Computed values

Crystal, Symmetry, Case, Theory, Remark, Result
a-InGaZnO (In:Ga:Zn = 2:1:1), -, "O atom (bonded to 1 In and 2 Ga at 1.80 to 2.27 Å), defect-free, quenched sample 5", r2SCAN with semicore states, "such values missed their lab check; a learned potential made the glass; the sign means little, as η is near 1", ¹⁷O quadrupole coupling C_Q (eQV_zz/h) 3.63 MHz
Hf₀.₅Zr₀.₅O₂:Nd (18.8 cat%) in the monoclinic P21/c phase with compensating V_O on 4.69% of sites, -, "stress-free, one quasi-random Hf13Zr13Nd6O61 cell", HSE06 hybrid DFT, not checked against measurements; a more distorted form of the stress-free monoclinic phase is lower; 4f levels left out, calculated electronic band gap (counting any defect levels) 5.33 eV
4H-SiC(0001) surface functionalized with one OH at each top-layer Si site, -, "surface O atom (bonded to H and Si, and to Al of the adsorbate; donating an H bond to O; 0.1 Å above the adsorbate-free surface's top heavy atom) beside intact adsorbed AlMe2Cl, coverage 1.02 per nm²", r2SCAN on r2SCAN+rVV10 geometries, an idealized termination, "initial-state Bader charge of O (no core hole) -1.57 e; final-state partial charge on O from Bader analysis, including the charge of the core hole -0.96 e"
polar orthorhombic (Pca21) ZrO2 with La on 6.25% of the cation sites and compensating vacancies on 1.56% of the O sites, -, "(001) film at +3% biaxial strain, one quasi-random Zr30La2O63 cell, single domain, axis 1 the long one and 3 along the polarization as counted from fluorite", GGA-PBEsol, not checked against measurements, elastic modulus C11 114 GPa; elastic modulus C22 291 GPa; elastic modulus C33 292 GPa; elastic modulus C23 89 GPa; elastic modulus C13 37 GPa; elastic modulus C12 15 GPa
"clean (010)-oriented NiSi surface (Pnma convention, b shorter than a and c)", -, "I atom (bonded to Si of the surface) of reacted HI (split into I (on Si) and H (on Si)), coverage 0.89 per nm²", PBEsol ΔSCF on r2SCAN+rVV10 geometries, "not checked against measurements; the thin slab distorts; the surface is metastable, as it has a lower form; other products may be lower", I 3d5/2 binding energy shift relative to I bonded to H in gas-phase HI (work function of the adsorbate-free surface added) -3.58 eV
ordered InAs₀.₂₅P₀.₇₅, P4̄3m, "Tiᵢ, an ordered alloy", r2SCAN+rVV10 with HSE06 band edges, a lower state may be missing; less sure for a partly filled d or f shell; a charge may not be stable, trap level E_t − E_v (+3/+2) 0.47 eV; trap depth E_c − E_t (+3/+2) 0.67 eV
gaseous Sn(acnac)2, -, acnac: 4-methylamino-3-penten-2-onato, ωB97M-V//PBE0-D3(BJ), -, ground-state spin multiplicity (2S+1) 1
dipolar dissociation (DD) channel e⁻ + B(SH)₂ → [SH]⁻ + [B(SH)]⁺ + e⁻ (gas phase), -, -, B2GP-PLYP-D3(BJ)//ωB97X-D3(BJ), not checked against measurements, thermodynamic energy threshold E_thr at 0 K 10.29 eV
indium gallium zinc oxide (InGaZnO₄), P2/m, "V_Zn, Ga and Zn ordered in rows, charge +1, spin 1/2, about C1 symmetry", r2SCAN on HSE06 geometries, the state is in doubt, total spin population on the Ga atoms 0.00 electrons; total spin population on the In atoms 0.01 electrons; total spin population on the O atoms 0.98 electrons; total spin population on the Zn atoms 0.02 electrons
N2O adsorbed on α-cristobalite SiO2(101) with 4.9 Si-CH3 per nm², -, "coverage 0.61 per nm², intact", r2SCAN+rVV10, "not checked against measurements; at best metastable, as a reacted form is lower in r2SCAN+rVV10", adsorption energy (negative if bound) -0.24 eV
Si-Si cleavage by H₂F₃⁻(aq) in silicon modeled as the SiH₃-SiH₃ cluster, -, "3 further explicit waters, etchant at 1 mol/L, an alternative to the lowest path found, associative path", r2SCAN-D4/SMD//B3LYP-D4, this method missed its lab check, Gibbs free energy of activation ΔG‡ at 25 °C for the greatest climb from the reactants or any previously reached minimum 93.8 kJ/mol
rutile GeO2, P42/mnm, "Zr on Ge's site, charge 0, atom: O with 2 Ge at 1.86 to 1.87 Å and 1 Zr at 2.04 Å, 2.0 Å from the defect", HSE06 ΔSCF on r2SCAN geometries, such values missed their lab check, O 1s core-level binding energy shift from the defect-free crystal -0.34 eV
Si-terminated NbSi₂(101̄2) slab with adsorbed cyclo[CH₂CH₂CH₂CH₂CH₂], -, -, RPBE//rev-vdW-DF2, the same calculation in rev-vdW-DF2 missed its lab check, adsorption energy E_ads (negative = bound) 0.23 eV; formation energy relative to CH₄(g) and H₂(g) 4.34 eV
initially unpassivated iridium (111) surface with sulfur adsorbed to an areal density of 5.2 atoms/nm², -, "reaction S(g) → S(surface), 0.76 nm² cell", r2SCAN+rVV10, this method missed its lab check, average ΔE of reaction over the coverage range from zero to the present coverage -5.67 eV
vapor-phase conversion of InCl₃ and SiH₃ into InCl₂ and SiH₃Cl by an abstraction mechanism, -, -, CCSD(T)//ωB97X-D3(BJ), -, 298 K reaction enthalpy -89.4 kJ/mol
the gas-phase ion-pair formation e⁻ + MoI2 → MoI⁺ + I⁻ + e⁻, -, -, B2GP-PLYP-D3(BJ)//ωB97X-D3(BJ), not checked against measurements, thermodynamic energy threshold E_thr at 0 K 7.51 eV
"TiI₄ + HN(CH₃)₂ → Ti(N(CH₃)₂)I3 + HI (protonolysis, gas phase)", -, -, r2SCAN-D4//ωB97X-D3(BJ), the same calculation in ωB97M-V missed its lab check on transition metals' reaction enthalpies, 298 K reaction enthalpy 24.0 kJ/mol
Zr2Au2In, P4/mbm, r2SCAN structure, HSE06 + Boltzmann transport with a constant mean free path, the same calculation in r2SCAN missed its lab check; a component's sign depends on the scattering that is assumed; so anisotropic that a polycrystal's value can lie far from the mean, "295 K ordinary Hall coeff. (low field, B along a, − for electrons, + for holes) 1.91 ×10⁻¹⁰ m³/C; 295 K low-field ordinary Hall coefficient (B along c, electrons negative, holes positive) -7.09 ×10⁻¹⁰ m³/C; direction-averaged ordinary low-field Hall coefficient R_H at 295 K (negative for electrons) -1.09 ×10⁻¹⁰ m³/C"
dipolar dissociation (DD) channel e⁻ + Ga(OH)₂ → [OH]⁻ + [Ga(OH)]⁺ + e⁻ (gas phase), -, -, ωB97M-V//ωB97X-D3(BJ), not checked against measurements, thermodynamic energy threshold E_thr at 0 K 9.98 eV
bilayer 3R-WSe₂ with stacking sequence AbA-BcB from bottom to top, -, "at +2% biaxial strain, sites lettered from the bottom, anions in capitals", DFT-LDA, not checked against measurements, spacing of the atomic planes bounding the van der Waals gap 3.036 Å; potential step ΔV (upper minus lower vacuum) -77.0 mV; in-plane rigid-layer mode frequency 17.0 cm^-1; ω_LBM (rigid layers) 26.4 cm^-1; energy difference between the two topmost valence bands at K 90 meV; V_top − V_bottom (mean electrostatic potential at each layer's atoms) -75.0 mV
wurtzite ZnO doped with 8.33% Be on the cation sites, -, "(0001) film at 0% biaxial strain, one quasi-random Zn44Be4O48 cell", GGA-PBEsol, not checked against measurements, "static dielectric constant in the c-plane, strain-clamped 9.64; clamped static relative permittivity along the c axis 10.52"
(010)-oriented monoclinic HfO₂ between (110)-oriented tungsten electrodes with an additional 5.6 oxygen atoms per square nanometre, -, O atom (bonded to 4 Hf at 2.10 to 2.22 Å; 3.2 Å from the defect's centre; 4.3 Å into the monoclinic HfO2(010) from the electrode's outer plane) at interstitial O (1.5 Å into the monoclinic HfO2(010) from the electrode's outer plane) in a stack, r2SCAN ΔSCF, atoms' shifts narrowly missed their lab check; one small model of the interface; the shift's zero is unsure by a few tenths of an eV, O 1s XPS chemical shift relative to the average binding energy 3–5.5 Å from the metal electrode in defect-free monoclinic HfO₂(010) 0.43 eV
Hf₀.₅Zr₀.₅O₂:Y (12.5 cat%) in the monoclinic P21/c phase with compensating V_O on 3.12% of sites, -, "stress-free, one quasi-random Hf14Zr14Y4O62 cell", r2SCAN+rVV10, -, O effective coordination number 3.4; average bond distance of O to its bonded neighbors 2.140 Å
wurtzite GaN, -, "Siᵢ, charge +4, no free-carrier scattering, 1e20 defects/cm³", r2SCAN + T-matrix and Boltzmann transport, this method missed its lab check on dopants that give free carriers; the defect's scattering is probably a little low, "avg. phonon-defect scattering rate (ΔIFC only, f = 1 THz) 0.18 ns⁻¹; avg. phonon-defect scattering rate (ΔIFC only, f = 1.5 THz) 1.4 ns⁻¹; avg. phonon-defect scattering rate (ΔIFC only, f = 2 THz) 12 ns⁻¹; avg. phonon-defect scattering rate (ΔIFC only, f = 3 THz) 120 ns⁻¹; avg. phonon-defect scattering rate (ΔIFC only, f = 4 THz) 140 ns⁻¹; avg. phonon-defect scattering rate (ΔIFC only, f = 6 THz) 170 ns⁻¹"